Simulation summary

crystal  symmetry  method  result
Be3P2  P42/nmc  DFT-r2SCAN  m_e* 0.30 m0
Sr2ScTaS6  P21/c  DFT-r2SCAN  first-neighbor distance r(Ta–S) 2.43 angstrom; first-neighbor distance r(Sc–S) 2.54 angstrom; first-neighbor distance r(Sr–S) 2.97 angstrom
Ti2Nb2Mo3  C2/m  DFT-r2SCAN  mean Bader charge on titanium atoms 1.10 e; mean Bader charge on niobium atoms 0.17 e; mean Bader charge on molybdenum atoms -0.85 e
RhPt2Cu  Cmmm  DFT-r2SCAN  number of 4d electrons per rhodium atom in filled states 8.3; E_F-referenced center of mass of the occupied Rh 4d partial DOS -2.76 eV; number of 5d electrons per platinum atom in filled states 8.9; E_F-referenced center of mass of the occupied Pt 5d partial DOS -3.49 eV; number of 3d electrons per copper atom in filled states 9.8; E_F-referenced center of mass of the occupied Cu 3d partial DOS -2.09 eV